Calculated properties

compound, symmetry, case, theory, remark, result, observed
Cd3Ni2Zr, P6/mmm, -, PET-OMat-S (machine-learned potential), -, B0 106 GPa, -
Cl2FLa, R3m, -, SevenNet-0+D3(BJ) (machine-learned potential), -, mean atomic volume 23.2 A^3/atom, -
C10H14O4Pt, P-1, under biaxial strain of -0.8% in the (001) plane, r2SCAN+rVV10, -, computed lowest direct bandgap 2.656 eV, -
FeGaAl, I4mm, -, PBE0, -, mean atomic volume 12.4 A^3/atom, -
C8H7BrO2, P-1, -, DSH, -, computed band gap 5.01 eV, -
CrIrMn2, Fm-3m, -, r²SCAN, -, computed band gap 0.00 eV, -
V2Cu, Fmmm, "+2.4% biaxial strain in the (001) plane, other dimensions held", r²SCAN, -, average Fermi velocity 3.408 10⁵ m/s; total energy per atom referenced to zero strain 16.13 meV/atom; average in-plane stress (tensile positive) 8.560 GPa, -
Ga5N4Sb, R3m, under biaxial strain of +0.5% in the (0001) plane, vdW-DF-cx, -, computed band gap 0.00 eV, -
AgAuBa2F2Te2, P-4m2, -, HSE, -, mean atomic volume 24.8 A^3/atom, -
AlF6K3, Fm-3m, relaxed from Immm, DSH, -, computed band gap 12.89 eV, -
LiScSe2, P3m1, -, TASK, -, computed lowest direct bandgap 2.862 eV, -
AgNi2Pt2Ru3, I4mm, -, HSE, -, DOS near EF (about ±0.4 eV) 1.043 states/eV per atom, -
MnFe3Pt, I4mm, -, r²SCAN, -, computed band gap 0.00 eV, -
At2CLa2, P-3m1, -, HSEsol, -, computed lowest direct bandgap 0.910 eV, -
AgMnS2, P63/mmc, -, rMS-RPBEl, -, computed band gap 0.00 eV, -
Ir2RhSe8, P-1, -, GGA-PBEsol, -, mean atomic volume 19.2 A^3/atom, -
FeMn2Nb, P4/mmm, keeping the NbRu2Fe lattice, WC, -, net magnetization 1.20 μB per atom, -
AgBa2Pd2, C2/c, -, HSE12, -, computed band gap 0.00 eV, -
C5Ge2Si7, R3m, at 1 GPa, rVV10, -, mean atomic volume 13.8 A^3/atom, -
Cd3Zn3S4Se2, C2/m, -, LDA, doubtful: it includes the strain energy of another functional's geometry, ΔHf -0.52 eV/atom, -
CaO3Zr, Amm2, -, RPA@r2SCAN, doubtful: it includes the strain energy of another functional's geometry, ΔHf -3.42 eV/atom, "CaO3Zr (perovskite, Pnma): formation enthalpy -1766.9 kJ/mol, or -3.6625 eV/atom (298.15 K)"
TaTi5, P-62m, "+2.4% strain along the [0001] axis, no transverse cell relaxation", HSE12s, -, DOS near EF (about ±0.2 eV) 1.069 states/eV per atom; total energy per atom referenced to zero strain 8.604 meV/atom; stress along the uniaxial loading direction (positive for tension) 6.432 GPa, -
CoGe2RuSi2, R-3m, -, SevenNet-l3i5 (machine-learned potential), without LO-TO splitting, top zone-centre optical mode 352 cm⁻¹, -
Al2Ir3Mn, P-3m1, -, mBEEF, -, DOS near EF (about ±0.2 eV) 0.314 states/eV per atom; spin polarization ratio near the Fermi energy 63.10 %; largest local spin magnetic moment μ_spin 3.790 μB, -